Simulation summary

amorphous In-Ga-O with In:Ga = 1:1, O atom (bonded to 2 Ga; 3.69 Å from the defect) at an O vacancy (charge 0; the missing O was bonded to 3 In; nearest metals In at 1.8 Å, In at 2.0 Å, In at 2.0 Å, Ga at 3.2 Å and In at 3.6 Å) / DFT (r2SCAN) (remark: not checked against measurements; a learned potential made the glass; with the core hole its sign may differ) / O 1s binding energy shift in the initial-state approximation, relative to the O mean in the pristine film -0.38 eV / initial-state contribution to the O 1s binding energy shift, referenced to the same atom with no defect present -0.07 eV